Crystal	Space group	System	Method	Remark	Result
(10-10) MgNi2In surface	P63/mmc	11.1 Å film	LDA	-	surface energy 2.25 J/m2
Y4CS3	I4/mmm	-	PBEsol	without LO-TO splitting	highest zone-center phonon frequency 449 cm-1